Within DFT (PBE), Ba₂SrZrSn₂O₉ [P3m1, #156] is found to have a mixing enthalpy with respect to P3̄m1 Ba₂SrZr₃O₉ and P3̄m1 Ba₂SrSn₃O₉ of -20.79 meV per atom.